DFT results

Compound & Symmetry & Case & Functional & Remark & Substitution energy [eV] \\
\hline
trigonal CuP$_3$Si$_2$ & P3m1, no. 156 & Se substitutional on P (SeP) (next to 4 Si), substitution level 1/12 & MACE-MPA-0 (machine-learned potential) & - & 0.77 \\
tetragonal F$_2$Sn & P4$_1$2$_1$2, no. 92 & Ge substitutional on Sn (GeSn), substitution level 1/8 & DFT (LDA) & doubtful: it includes the strain energy of another functional's geometry & 0.59 \\
hexagonal NbSe$_4$W & P-6m2, no. 187 & Sb substitutional on W (SbW), substitution level 1/4 & rVV10 & - & 3.24 \\
β-Ge$_3$N$_4$ & P6$_3$/m, no. 176 & S substitutional on N (SN) (site 1 of 2), substitution level 1/16 & WC & doubtful: it includes the strain energy of another functional's geometry & 2.62 \\
triclinic Al$_3$As$_2$Ga$_3$Sb$_4$ & P1, no. 1 & Si substitutional on Sb (SiSb) (site 2 of 4), substitution level 1/8 & DFT-PBEsol & - & 0.81 \\
trigonal S$_4$Se$_4$Sn$_3$Ti & P3m1, no. 156 & Al substitutional on Sn (AlSn) (next to 6 Se), substitution level 1/9 & DFT (LDA) & doubtful: it includes the strain energy of another functional's geometry & -0.88 \\
ThNi & Pnma & Mn substituting for Ni (site 2 of 2), 1 in 16 & PET-OMat-S (machine-learned potential) & - & 1.16 \\
tetragonal Cu$_4$KS$_3$ & P4/mmm, no. 123 & Br substitutional on S (BrS) (8-fold site), substitution level 1/12 & DFT-PBE & doubtful: it includes the strain energy of another functional's geometry & -0.09 \\
triclinic MgTe$_6$Zn$_5$ & P1, no. 1 & As substitutional on Te (AsTe) (site 6 of 6), substitution level 1/12 & WC & doubtful: it includes the strain energy of another functional's geometry & 1.30 \\
orthorhombic GeSi$_4$ & Imma, no. 74 & In substitutional on Ge (InGe), substitution level 1/6 & PET-OMat-S (machine-learned potential) & - & 1.17 \\
NiFeSb & R3m & Ag substituting for Ni, 1 in 8 & DFT (r2SCAN) & - & 1.84 \\
Ba2SrHf3O9 & Cmmm & N substituting for O (site 4 of 4), 1 in 18 & DFT-PBE & - & 5.38 \\